We ran PBEsol on Zn substituting for Al in Cu7Al (Fm-3m) (1 in 4) and found that its D(E) averaged from about 0.4 eV below to about 0.4 eV above EF is 0.290 states/eV per atom.
We ran PBEsol on a (101)-oriented surface of Co4PdAl5 (P4/mmm) (film thickness 5.5 Å) and found that its D(E) averaged from about 0.2 eV below to about 0.2 eV above EF is 0.787 states/eV per atom, its spin polarisation near the Fermi level is -37.99 % and its largest atomic spin magnetic moment is 1.363 Bohr magnetons.
When Bi replacing Co (BiCo) in cobalt distannide (I4/mcm) (1 out of 8) is calculated with PBEsol, the substitution energy E_sub is 3.06 eV.
We ran MACE-MPA-0 (machine-learned potential) on Mn replacing Ir (MnIr) (site 1 of 3) in La2TiIr4Ge3 (C222) (1 out of 12) and found that its substitution energy E_sub is 0.96 eV.
When a (11-20)-oriented surface of MgPb2S2Se (P3m1) (film thickness 6.1 Å) is calculated with HSE03, the electron affinity (EA) is 3.74 eV.
When a (100) film of PdAgF4 (t_film ≈ 11 Å, surface ∥ parent {110}_tet, Br replacing the outermost F) is calculated with PBEsol, the average nearest-neighbor distance is 2.105 Å, the out-of-plane distance between the outermost atoms is 10.90 Å and the nearest-neighbor distance between a substituted site and the rest of the film is 2.430 Å.
When Sc5GeTe5 (C2/m) is calculated with HSE06, the theoretical bandgap is 0.00 eV.
When Ir replacing Ni (IrNi) in barium nickel trioxide (P63mc) (1 out of 6) is calculated with PBEsol, the unit cell dimension a is 5.603 Å, the c-axis length is 4.855 Å, the mean distance between the dopant and its 6 nearest neighbours is 1.983 Å and the lattice volume change on a per-atom basis is 1.878 %.
When Ag4TiTe4 (I-42m) is calculated with r2SCAN, the theoretical largest gap near EF is 1.136 eV and the theoretical energy gap between occupied and unoccupied states is 1.136 eV.
When TaNb3Ir8 (P1) is calculated with PET-OMat-S (machine-learned potential), the mean atomic volume is 15.6 Å^3/atom.
When a neutral H interstitial (H_{i}) in Y6Al2N (Fm-3m) (supercell of 36 atoms) is calculated with r2SCAN, the maximum atomic displacement in the host lattice is 0.007 Å.
When a (110)-oriented surface of Co5GaAl4 (P4/mmm) (film thickness 6.0 Å) is calculated with PBEsol, the D(E) averaged from about 0.2 eV below to about 0.2 eV above EF is 0.905 states/eV per atom.
We ran HSEsol on a (101) film of TiAg (about 14 Å thick, with Cu for the outermost Ag) and found that its D(E) averaged from about 0.2 eV below to about 0.2 eV above EF is 0.417 states/eV per atom.
When a (100)-oriented surface of CdHg2ZnS4 (I-42m) (film thickness 14.3 Å) is calculated with r2SCAN, the E_vac − E_VBM is 6.51 eV.
We ran r2SCAN on a (100)-oriented surface of Zr4PtCu (I422) (film thickness 10.0 Å) and found that its D(E) averaged from about 0.2 eV below to about 0.2 eV above EF is 1.152 states/eV per atom.
When NpAs2 (P4/nmm) is calculated with r2SCAN, the magnetic moment is 1.01 μB/atom.
We ran PET-OMAD-S (machine-learned potential) on Mo substituting for Ge in A15 V3Ge (Pm-3n) (1 in 8) and found that its substitution energy E_sub is 1.64 eV.
When a (100)-oriented surface of CeAgSi2 (Cmcm) (film thickness 8.3 Å) is calculated with PET-OMat-S (machine-learned potential), the surface energy σ is 1.25 J m⁻².
When a (11-20)-oriented surface of Ba2PtSi (R3m) (film thickness 6.5 Å) is calculated with BEEF-vdW, the D(E) averaged from about 0.2 eV below to about 0.2 eV above EF is 1.121 states/eV per atom.
We ran r2SCAN on a neutral Y-site vacancy (VY) (12-fold site) in Y3Ru3Zn8 (C2/m) (supercell of 28 atoms) and found that its D(E) averaged from about 0.4 eV below to about 0.4 eV above EF is 0.602 states/eV per atom.
We ran HSE06 on a (10-10) film of Ni2Zn2Ge (about 14 Å thick (on the ordered crystal's own axes)) and found that its D(E) averaged from about 0.2 eV below to about 0.2 eV above EF is 0.322 states/eV per atom.
We ran GAM on NaAg3ZrSe3S (R3m) and found that its formation energy from the elements is -0.56 eV per atom.
When the (110) surface of Ba2Sn3O8 (C2/m) (11.4 Å film) is calculated with HSE06, the theoretical Eg^dir is 3.689 eV.
When a (001)-oriented surface of Rb2CdF4 (I4/mmm) (film thickness 6.9 Å) is calculated with HSE06, the theoretical bandgap is 5.71 eV.